Computed values

isolated neutral Ar–Ru diatomic system, head-on approach along the lowest potential curve found, at the stated c.m. energy
functional: scalar-relativistic r²SCAN
remark: not checked against measurements
distance of closest approach at 1 eV: 2.229 Å
distance of closest approach at 3 eV: 1.882 Å
distance of closest approach at 10 eV: 1.586 Å
distance of closest approach at 30 eV: 1.314 Å
distance of closest approach at 100 eV: 1.030 Å
distance of closest approach at 300 eV: 0.802 Å

isolated neutral K–Cd diatomic system, head-on approach along the lowest potential curve found, at the stated c.m. energy
functional: scalar-relativistic Hartree-Fock
remark: not checked against measurements
distance of closest approach at 1000 eV: 0.592 Å
distance of closest approach at 3000 eV: 0.4011 Å

isolated neutral Cl–Zr diatomic system, head-on approach along the lowest potential curve found, at the stated c.m. energy
functional: scalar-relativistic LDA
remark: not checked against measurements
distance of closest approach at 1000 eV: 0.539 Å
distance of closest approach at 3000 eV: 0.3681 Å

isolated neutral H–Ba diatomic system, head-on approach along the lowest potential curve found, at the stated c.m. energy
functional: scalar-relativistic PBE0
remark: not checked against measurements
distance of closest approach at 1 eV: 1.464 Å
distance of closest approach at 3 eV: 1.335 Å
distance of closest approach at 10 eV: 1.100 Å
distance of closest approach at 30 eV: 0.849 Å
distance of closest approach at 100 eV: 0.583 Å
distance of closest approach at 300 eV: 0.3747 Å